At the PET-OMat-S (machine-learned potential) level, tetragonal NbHfN [P4/nmm] (remark: without LO-TO splitting) shows a top zone-centre optical mode of 525 cm⁻¹.
According to GGA-PBEsol, nickeline (NiAs) [P63/mmc] (at 2 GPa) (remark: without LO-TO splitting) has a top zone-centre optical mode of 305 cm⁻¹.
At the GFN1-xTB (tight binding) level, CaF2-type nickel disilicide (under 8 GPa pressure) (remark: without LO-TO splitting) shows a top zone-centre optical mode of 247 cm⁻¹.
At the PET-OMAD-S (machine-learned potential) level, tetragonal BInN₂ [I-42d] (remark: without LO-TO splitting) shows a top zone-centre optical mode of 815 cm⁻¹.
At the MEAM (force field) level, CsCl-type YMg (+2.4% [110] uniaxial strain, lateral dimensions fixed) (remark: without LO-TO splitting) shows a top zone-centre optical mode of 160 cm⁻¹.
At the GGA-PBEsol level, AlB2-type titanium diboride [P6/mmm] (remark: without LO-TO splitting) shows a top zone-centre optical mode of 901 cm⁻¹.
According to GGA-PBEsol, tetragonal AgCo₂Ta [P4/mmm] (remark: without LO-TO splitting) has a top zone-centre optical mode of 265 cm⁻¹.
At the GGA-PBEsol level, ScYGaN3 [P3m1] (remark: without LO-TO splitting) shows a top zone-centre optical mode of 613 cm⁻¹.
According to MACE-MPA-0 (machine-learned potential), ZrN [Fm-3m] (on the lattice of ZrC) (remark: without LO-TO splitting) has a top zone-centre optical mode of 351 cm⁻¹.
At the GGA-PBE level, B2 AuMg (remark: without LO-TO splitting) shows a top zone-centre optical mode of 202 cm⁻¹.
At the GGA-PBEsol level, delta′-NbN [P63/mmc] (remark: without LO-TO splitting) shows a top zone-centre optical mode of 661 cm⁻¹.
At the GGA-PBEsol level, B2 WMo [Pm-3m] (remark: without LO-TO splitting) shows a top zone-centre optical mode of 189 cm⁻¹.